Na2Li2SnO4 in C2/m was studied in PBEsol, where its Hill shear modulus equals 42.49 GPa, its E_VRH equals 105.9 GPa, its ν_VRH equals 0.246, its polycrystalline longitudinal sound velocity equals 5.785 km/s and its transverse wave speed c_T in a polycrystalline solid equals 3.357 km/s.
CsTlK2I4 in P2/m was studied in LDA, where its Hill shear modulus equals 6.94 GPa, its E_VRH equals 18.26 GPa, its ν_VRH equals 0.316, its polycrystalline longitudinal sound velocity equals 2.403 km/s and its transverse wave speed c_T in a polycrystalline solid equals 1.246 km/s.
Within SevenNet-l3i5 (machine-learned potential), K2BaSrSb2 in P-4m2 is found to have a Hill shear modulus of 6.78 GPa, an E_VRH of 18.07 GPa, an elastic stiffness constant C11 of 26.61 GPa, an elastic stiffness constant C12 of 15.57 GPa, an elastic stiffness constant C13 of 11.77 GPa and an elastic stiffness constant C33 of 30.27 GPa.
Within PET-OMAD-S (machine-learned potential), Tl2In2Br5Cl in P1 is found to have a Hill shear modulus of 4.27 GPa, an E_VRH of 11.85 GPa, a maximum zone-centre vibrational frequency of the computational cell of 203.2 cm⁻¹, an E_mix (ref. TlInCl3 and TlInBr3, both R3) of 0.147 meV per atom, a ν_VRH of 0.387 and a polycrystalline longitudinal sound velocity of 2.115 km/s.
Within PET-OMAD-S (machine-learned potential), In3Ga2N5 in I-4m2 is found to have a Hill shear modulus of 64.50 GPa, an E_VRH of 168.8 GPa, an elastic stiffness constant C11 of 252.2 GPa, an elastic stiffness constant C12 of 63.73 GPa, an elastic stiffness constant C13 of 123.4 GPa and an elastic stiffness constant C33 of 200.6 GPa.
Ga2InN2As in P3m1 was studied in PET-MAD-S 1.6 (machine-learned potential), where its Hill shear modulus equals 49.19 GPa, its E_VRH equals 128.7 GPa, its elastic stiffness constant C11 equals 175.8 GPa, its elastic stiffness constant C12 equals 75.07 GPa, its elastic stiffness constant C13 equals 71.22 GPa and its elastic stiffness constant C33 equals 223.6 GPa.
CsNO2 in Amm2 was studied in PBEsol, where its Hill shear modulus equals 6.65 GPa, its E_VRH equals 17.66 GPa, its ν_VRH equals 0.328, its polycrystalline longitudinal sound velocity equals 2.643 km/s and its transverse wave speed c_T in a polycrystalline solid equals 1.336 km/s.
ScYPt2 in P4/mmm was studied in PET-MAD-S 1.6 (machine-learned potential), where its Hill shear modulus equals 35.22 GPa, its E_VRH equals 95.15 GPa, its elastic stiffness constant C11 equals 139.8 GPa, its elastic stiffness constant C12 equals 82.80 GPa, its elastic stiffness constant C13 equals 89.91 GPa and its elastic stiffness constant C33 equals 155.2 GPa.